DFT results

When a neutral vacancy on the nitrogen sublattice in HfZr<sub>3</sub>CN<sub>3</sub> in Pm-3m, No. 221 (supercell of 32 atoms) is calculated with DFT (r2SCAN), the N(E) within ~0.4 eV of E<sub>F</sub> is 0.302 states/eV per atom.

We ran DFT (PBEsol) on ordered In<sub>2</sub>Si<sub>0.5</sub>Ge<sub>0.5</sub>STe<sub>2</sub> in Amm2, No. 38 and found that its N(E) within ~0.4 eV of E<sub>F</sub> is 0.398 states/eV per atom.

We ran PBEsol+D3(BJ) on La<sub>4</sub>B<sub>2</sub>N<sub>5</sub> in C2/m, No. 12 and found that its N(E) within ~0.4 eV of E<sub>F</sub> is 0.141 states/eV per atom.

We ran DFT (r2SCAN) on cobalt-site manganese (next to 6 Co, 2 Ni and 4 Ru) in RuCo<sub>2</sub>Ni in Pmm2, No. 25 (1 in every 16 substituted) and found that its N(E) within ~0.4 eV of E<sub>F</sub> is 0.942 states/eV per atom, its spin polarization ratio near the Fermi energy is -23.95 %, its total magnetic moment per cell is 42.19 μB and its maximum local spin moment is 3.427 μB.

We ran DFT (PBEsol) on aluminum-site platinum in PdAl<sub>2</sub> in Fm-3m, No. 225 (1 in every 32 substituted) (remark: doubtful) and found that its N(E) within ~0.4 eV of E<sub>F</sub> is 0.375 states/eV per atom.

We ran DFT (r2SCAN) on Ge substituting for Sn (site 2 of 2) in CuSn2Sb3 in Cc (1 in 12) and found that its N(E) within ~0.4 eV of E<sub>F</sub> is 0.125 states/eV per atom.

We ran DFT (PBEsol) on ruthenium-site gold in RuSn<sub>2</sub> in I4/mcm, No. 140 (1 in every 8 substituted) and found that its N(E) within ~0.4 eV of E<sub>F</sub> is 0.556 states/eV per atom.

When Hf<sub>3</sub>S<sub>3</sub>Se<sub>2</sub>Te in P3m1, No. 156 is calculated with TM (remark: doubtful), the N(E) within ~0.4 eV of E<sub>F</sub> is 0.178 states/eV per atom.